The (210) face of Pt3InN [Pm-3m] was studied in r²SCAN (remark: perhaps lowered by a distortion), where its surface energy σ equals 0.3 J m⁻².

The (105) face of TaNbO5 [I41md] was studied in r²SCAN, where its surface energy σ equals 1.2 J m⁻².

The (211) surface of Ag2BeSiTe4 [I-4] was studied in r²SCAN, where its surface energy σ equals 0.4 J m⁻².

Within r²SCAN, the (01-1) face of TlLa16Ir15O48 [P-1] is found to have a surface energy σ of 1.4 J m⁻².

The (112) face of CuAl2VN4 [I-42m] was studied in r²SCAN, where its surface energy σ equals 2.3 J m⁻².

The (310) surface of KLi2SbTe4 [I-42m] was studied in r2SCAN+rVV10, where its surface energy σ equals 0.3 J m⁻².

Within r²SCAN, the (11-1) surface of Zn8Ga4NbSb3N16 [P1] (remark: may be polar) is found to have a surface energy σ of 1.4 J m⁻².

Within r²SCAN, the (11-20) surface of Sr2La2Sc2GeSiO12 [R3] is found to have a surface energy σ of 1.3 J m⁻².